Calculated properties

Pb3SeTe2 (P-3m1); PBE; formation energy from the elements: -0.45 eV/atom